At the scalar-relativistic r2SCAN level, an isolated pair of neutral O and Cd atoms (lowest electronic state found, relative to the separate atoms) (remark: not checked against measurements) shows an energy relative to the separated atoms at R = 1.8 Å of -0.925 eV and an energy relative to the separated atoms at R = 2 Å of -1.294 eV. According to scalar-relativistic PBE0, the isolated neutral Nb–Nb diatomic system (lowest state found, E(AB) − E(A) − E(B)) (remark: not checked against measurements) has an energy relative to the separated atoms at R = 0.3 Å of 10162.0 eV, an energy relative to the separated atoms at R = 0.35 Å of 6863.3 eV, an energy relative to the separated atoms at R = 0.4 Å of 4890.4 eV, an energy relative to the separated atoms at R = 0.45 Å of 3444.8 eV, an energy relative to the separated atoms at R = 0.5 Å of 2465.5 eV and an energy relative to the separated atoms at R = 0.6 Å of 1371.6 eV. At the scalar-relativistic PBE0 level, a pair of neutral Co and Tl atoms in vacuum (lowest state found, E(AB) − E(A) − E(B)) (remark: not checked against measurements) shows an energy relative to the separated atoms at R = 0.35 Å of 7766.2 eV, an energy relative to the separated atoms at R = 0.4 Å of 5294.0 eV, an energy relative to the separated atoms at R = 0.45 Å of 3737.6 eV, an energy relative to the separated atoms at R = 0.5 Å of 2699.7 eV, an energy relative to the separated atoms at R = 0.6 Å of 1439.1 eV and an energy relative to the separated atoms at R = 0.7 Å of 797.2 eV. At the scalar-relativistic PBE0 level, a pair of neutral Co and In atoms in vacuum (lowest state found, E(AB) − E(A) − E(B)) (remark: not checked against measurements) shows an energy relative to the separated atoms at R = 1.3 Å of 40.65 eV, an energy relative to the separated atoms at R = 1.4 Å of 26.17 eV, an energy relative to the separated atoms at R = 1.5 Å of 16.91 eV, an energy relative to the separated atoms at R = 1.6 Å of 10.51 eV, an energy relative to the separated atoms at R = 1.8 Å of 3.682 eV and an energy relative to the separated atoms at R = 2 Å of 0.521 eV. According to scalar-relativistic MP2, a pair of neutral Sn and Ba atoms in vacuum (lowest state found, E(AB) − E(A) − E(B)) (remark: not checked against measurements) has an energy relative to the separated atoms at R = 1.6 Å of 33.59 eV, an energy relative to the separated atoms at R = 1.8 Å of 16.01 eV, an energy relative to the separated atoms at R = 2 Å of 7.226 eV, an energy relative to the separated atoms at R = 2.2 Å of 2.919 eV, an energy relative to the separated atoms at R = 2.4 Å of 0.912 eV and an energy relative to the separated atoms at R = 2.6 Å of -0.006 eV. At the scalar-relativistic MP2 level, a pair of neutral Mn and Fe atoms in vacuum (lowest state found, E(AB) − E(A) − E(B)) (remark: not checked against measurements) shows an energy relative to the separated atoms at R = 2.2 Å of 0.095 eV. According to scalar-relativistic CCSD(T), a pair of neutral Ne and V atoms in vacuum (lowest state found, E(AB) − E(A) − E(B)) (remark: not checked against measurements) has an energy relative to the separated atoms at R = 0.9 Å of 69.58 eV, an energy relative to the separated atoms at R = 1 Å of 46.69 eV, an energy relative to the separated atoms at R = 1.1 Å of 30.67 eV, an energy relative to the separated atoms at R = 1.2 Å of 19.58 eV, an energy relative to the separated atoms at R = 1.3 Å of 12.39 eV and an energy relative to the separated atoms at R = 1.4 Å of 7.856 eV. According to scalar-relativistic r2SCAN, a pair of neutral Li and Sc atoms in vacuum (lowest state found, E(AB) − E(A) − E(B)) (remark: not checked against measurements) has an energy relative to the separated atoms at R = 0.7 Å of 75.64 eV, an energy relative to the separated atoms at R = 0.8 Å of 49.88 eV, an energy relative to the separated atoms at R = 0.9 Å of 32.55 eV, an energy relative to the separated atoms at R = 1 Å of 21.06 eV, an energy relative to the separated atoms at R = 1.1 Å of 13.64 eV and an energy relative to the separated atoms at R = 1.2 Å of 8.925 eV. According to scalar-relativistic PBE0, the isolated neutral Mg–Mg diatomic system (lowest state found, E(AB) − E(A) − E(B)) (remark: not checked against measurements) has an energy relative to the separated atoms at R = 0.8 Å of 98.13 eV, an energy relative to the separated atoms at R = 0.9 Å of 61.69 eV, an energy relative to the separated atoms at R = 1 Å of 40.72 eV, an energy relative to the separated atoms at R = 1.1 Å of 28.32 eV, an energy relative to the separated atoms at R = 1.2 Å of 20.70 eV and an energy relative to the separated atoms at R = 1.3 Å of 15.78 eV. At the scalar-relativistic PBE0 level, an isolated pair of neutral P and K atoms (lowest electronic state found, relative to the separate atoms) (remark: not checked against measurements) shows an energy relative to the separated atoms at R = 1 Å of 82.70 eV, an energy relative to the separated atoms at R = 1.1 Å of 53.20 eV, an energy relative to the separated atoms at R = 1.2 Å of 34.37 eV, an energy relative to the separated atoms at R = 1.3 Å of 22.46 eV, an energy relative to the separated atoms at R = 1.4 Å of 14.91 eV and an energy relative to the separated atoms at R = 1.5 Å of 10.08 eV. At the scalar-relativistic LDA level, an isolated pair of neutral Ca and Ba atoms (lowest electronic state found, relative to the separate atoms) (remark: not checked against measurements) shows an energy relative to the separated atoms at R = 0.25 Å of 11236.6 eV, an energy relative to the separated atoms at R = 0.3 Å of 7231.6 eV, an energy relative to the separated atoms at R = 0.35 Å of 4880.4 eV, an energy relative to the separated atoms at R = 0.4 Å of 3437.8 eV, an energy relative to the separated atoms at R = 0.45 Å of 2507.1 eV and an energy relative to the separated atoms at R = 0.5 Å of 1862.6 eV. At the scalar-relativistic MP2 level, an isolated pair of neutral Mn and Ag atoms (lowest electronic state found, relative to the separate atoms) (remark: not checked against measurements) shows an energy relative to the separated atoms at R = 2.2 Å of -0.608 eV and an energy relative to the separated atoms at R = 2.4 Å of -1.035 eV. At the scalar-relativistic PBE0 level, a pair of neutral Be and Ne atoms in vacuum (lowest state found, E(AB) − E(A) − E(B)) (remark: not checked against measurements) shows an energy relative to the separated atoms at R = 0.05 Å of 8352.3 eV, an energy relative to the separated atoms at R = 0.07 Å of 5365.5 eV, an energy relative to the separated atoms at R = 0.1 Å of 3235.2 eV, an energy relative to the separated atoms at R = 0.125 Å of 2289.4 eV, an energy relative to the separated atoms at R = 0.15 Å of 1687.2 eV and an energy relative to the separated atoms at R = 0.2 Å of 995.2 eV. According to scalar-relativistic LDA, a pair of neutral F and Br atoms in vacuum (lowest state found, E(AB) − E(A) − E(B)) (remark: not checked against measurements) has an energy relative to the separated atoms at R = 0.15 Å of 10453.4 eV, an energy relative to the separated atoms at R = 0.2 Å of 6050.1 eV, an energy relative to the separated atoms at R = 0.25 Å of 3876.4 eV, an energy relative to the separated atoms at R = 0.3 Å of 2552.8 eV, an energy relative to the separated atoms at R = 0.35 Å of 1732.6 eV and an energy relative to the separated atoms at R = 0.4 Å of 1212.1 eV. According to scalar-relativistic CCSD(T), a pair of neutral Ca and Te atoms in vacuum (lowest state found, E(AB) − E(A) − E(B)) (remark: not checked against measurements) has an energy relative to the separated atoms at R = 1.2 Å of 85.88 eV, an energy relative to the separated atoms at R = 1.3 Å of 59.02 eV, an energy relative to the separated atoms at R = 1.4 Å of 40.40 eV, an energy relative to the separated atoms at R = 1.5 Å of 28.00 eV, an energy relative to the separated atoms at R = 1.6 Å of 19.52 eV and an energy relative to the separated atoms at R = 1.8 Å of 8.741 eV. At the scalar-relativistic r2SCAN level, an isolated pair of neutral Ga and Te atoms (lowest electronic state found, relative to the separate atoms) (remark: not checked against measurements; the basis may hold a barely bound electron too tightly) shows an energy relative to the separated atoms at R = 0.4 Å of 4622.0 eV. According to scalar-relativistic LDA, a pair of neutral H and Co atoms in vacuum (lowest state found, E(AB) − E(A) − E(B)) (remark: not checked against measurements) has an energy relative to the separated atoms at R = 0.05 Å of 5397.8 eV, an energy relative to the separated atoms at R = 0.07 Å of 3411.8 eV, an energy relative to the separated atoms at R = 0.1 Å of 2017.1 eV, an energy relative to the separated atoms at R = 0.125 Å of 1421.7 eV, an energy relative to the separated atoms at R = 0.15 Å of 1052.7 eV and an energy relative to the separated atoms at R = 0.2 Å of 626.8 eV. According to scalar-relativistic PBE0, an isolated pair of neutral Cu and As atoms (lowest electronic state found, relative to the separate atoms) (remark: not checked against measurements) has an energy relative to the separated atoms at R = 0.6 Å of 833.5 eV, an energy relative to the separated atoms at R = 0.7 Å of 481.5 eV, an energy relative to the separated atoms at R = 0.8 Å of 286.4 eV, an energy relative to the separated atoms at R = 0.9 Å of 167.2 eV, an energy relative to the separated atoms at R = 1 Å of 98.55 eV and an energy relative to the separated atoms at R = 1.1 Å of 59.54 eV. At the scalar-relativistic MP2 level, a pair of neutral He and Ru atoms in vacuum (lowest state found, E(AB) − E(A) − E(B)) (remark: not checked against measurements) shows an energy relative to the separated atoms at R = 0.07 Å of 10362.3 eV, an energy relative to the separated atoms at R = 0.1 Å of 6033.9 eV, an energy relative to the separated atoms at R = 0.125 Å of 4166.8 eV, an energy relative to the separated atoms at R = 0.15 Å of 3017.4 eV, an energy relative to the separated atoms at R = 0.25 Å of 1147.1 eV and an energy relative to the separated atoms at R = 0.3 Å of 788.5 eV. At the scalar-relativistic CCSD(T) level, a pair of neutral Be and Ru atoms in vacuum (lowest state found, E(AB) − E(A) − E(B)) (remark: not checked against measurements) shows an energy relative to the separated atoms at R = 0.4 Å of 725.1 eV, an energy relative to the separated atoms at R = 0.45 Å of 520.7 eV, an energy relative to the separated atoms at R = 0.5 Å of 383.0 eV, an energy relative to the separated atoms at R = 0.6 Å of 219.5 eV, an energy relative to the separated atoms at R = 0.7 Å of 130.8 eV and an energy relative to the separated atoms at R = 0.8 Å of 78.28 eV. At the scalar-relativistic LDA level, a pair of neutral Br and Os atoms in vacuum (lowest state found, E(AB) − E(A) − E(B)) (remark: not checked against measurements) shows an energy relative to the separated atoms at R = 0.8 Å of 545.5 eV, an energy relative to the separated atoms at R = 0.9 Å of 335.3 eV and an energy relative to the separated atoms at R = 1 Å of 208.4 eV. According to scalar-relativistic PBE0, an isolated pair of neutral Y and Ta atoms (lowest electronic state found, relative to the separate atoms) (remark: not checked against measurements; lacks spin-orbit coupling, which matters here) has an energy relative to the separated atoms at R = 1.1 Å of 138.9 eV, an energy relative to the separated atoms at R = 1.2 Å of 88.32 eV, an energy relative to the separated atoms at R = 1.3 Å of 56.33 eV, an energy relative to the separated atoms at R = 1.4 Å of 35.11 eV, an energy relative to the separated atoms at R = 1.5 Å of 21.22 eV and an energy relative to the separated atoms at R = 1.6 Å of 12.26 eV. According to scalar-relativistic PBE0, a pair of neutral He and Ne atoms in vacuum (lowest state found, E(AB) − E(A) − E(B)) (remark: the same calculation in r2SCAN missed its lab check on noble gases' repulsion below 80 eV) has an energy relative to the separated atoms at R = 1.2 Å of 4.434 eV, an energy relative to the separated atoms at R = 1.3 Å of 2.891 eV, an energy relative to the separated atoms at R = 1.4 Å of 1.876 eV, an energy relative to the separated atoms at R = 1.5 Å of 1.211 eV, an energy relative to the separated atoms at R = 1.6 Å of 0.778 eV and an energy relative to the separated atoms at R = 1.8 Å of 0.314 eV. At the scalar-relativistic LDA level, a pair of neutral Mg and S atoms in vacuum (lowest state found, E(AB) − E(A) − E(B)) (remark: not checked against measurements) shows an energy relative to the separated atoms at R = 1.5 Å of 4.515 eV, an energy relative to the separated atoms at R = 1.6 Å of 1.566 eV, an energy relative to the separated atoms at R = 1.8 Å of -1.687 eV and an energy relative to the separated atoms at R = 2 Å of -2.826 eV.